First-principles data

Crystal; Symmetry; System; Functional; Result; measured
Tl2SnF6; Fm-3m; -; HSE06; calculated least direct gap 5.73 eV; -
YMn2H6; F-43m; -; r2SCAN; "largest atomic moment 4.17 μB; magnetisation 0.00 T; lead of parallel spins over the best other order -26 meV per magnetic atom"; -
BaPbF₄; P4/nmm; -; r²SCAN+rVV10; energy of formation -3.38 eV/atom; -
WNBr₃; P-1; -; r²SCAN+rVV10; bulk modulus 16 GPa; -
Pb2(BF4)IF2; Cmm2; -; optB86b-vdW; net moment 0.00 μB/atom; -
Mg₂PdSb; Fm-3m; -; r²SCAN+rVV10; energy of formation -0.35 eV/atom; -
Pb₂HgF₆; I4/mmm; -; r²SCAN+rVV10; net moment 0.00 μB/atom; -
V2SiO4; Fd-3m; element: V; PBEsol+U+V; "mean U by linear response 6.18 eV; mean V to the ligands by linear response 0.86 eV; d share of the valence-band top by PBEsol+U+V 76 %"; -
LiTi₂Cl₆; P-1; -; r²SCAN+rVV10; "largest atomic moment 1.14 μB; magnetisation 0.18 T; lead of parallel spins over the best other order 4 meV per magnetic atom"; -
MnFeO₂(OH)₂; Fdd2; -; r2SCAN; energy above competing phases 30 meV/atom; -
Li₄BiS₂Cl₃; R-3m; -; PBEsol, harmonic; "lowest optical phonon at Γ (negative if imaginary) by PBEsol 27 cm⁻¹; highest phonon at Γ without the LO shift by PBEsol 364 cm⁻¹; lowest phonon among the waves that double the cell (negative if imaginary) by PBEsol 11 cm⁻¹; most imaginary phonon (negative, or 0 if there is none) by PBEsol 0 cm⁻¹; top of the phonon spectrum by PBEsol 369 cm⁻¹; mean phonon frequency by PBEsol 171 cm⁻¹"; -
CaPb; Pm-3m; -; PBE; energy of formation -0.52 eV/atom; CaPb (P4/mmm): formation enthalpy = -28.6 kcal/mol (298 K)